First-principles data

## Na₂InSbIBr₅ (space group #1)
r2SCAN results
remark: doubtful
mean electron effective mass: 0.70 m_e

## Sn2BO3Br (space group P321)
r2SCAN results
mean electron effective mass: 0.80 m_e

## BiLaSr$_2$O$_6$ (space group R-3, No. 148)
mTASK results
mean electron effective mass: 0.64 m_e

## Al$_2$In$_2$Te$_3$S$_3$ (space group Cm, No. 8)
r2SCAN+D3(BJ) results
mean electron effective mass: 0.61 m_e

## Zn$_2$SiO$_4$ (space group I-42m, No. 121)
PBEsol results
mean electron effective mass: 0.35 m_e

## SnHgAg$_2$S$_4$ (space group I-42m, No. 121)
HISS results
mean electron effective mass: 0.17 m_e

## InSc$_4$YN$_6$ (space group Pmmm, No. 47)
PBEsol results
mean electron effective mass: 0.27 m_e

## OsFrF$_6$ (space group R-3, No. 148)
SCAN+rVV10 results
remark: doubtful
mean electron effective mass: 5.34 m_e

## ZrSc$_2$CaO$_6$ (space group R-3, No. 148)
r2SCAN results
remark: doubtful
mean electron effective mass: 1.66 m_e

## CdBeSSe (space group Pmm2, No. 25)
r2SCAN results
mean electron effective mass: 0.21 m_e

## NbTaAl$_2$O$_8$ (space group Immm, No. 71)
PBEsol results
mean electron effective mass: 0.86 m_e

## CdBe4S2Se3 (space group Imm2)
HSE06 results
mean electron effective mass: 0.44 m_e

## Y$_2$InScN$_4$ (space group C2/m, No. 12)
HLE17 results
mean electron effective mass: 0.44 m_e

## Al$_4$CdZn$_3$As$_4$O$_4$ (space group P1, No. 1)
r2SCAN+rVV10 results
mean electron effective mass: 0.16 m_e

## wolframite-type NbGaO$_4$
WC results
mean electron effective mass: 1.05 m_e

## CdNa$_2$Cs$_2$P$_2$ (space group R-3m, No. 166)
optB88-vdW results
mean electron effective mass: 0.26 m_e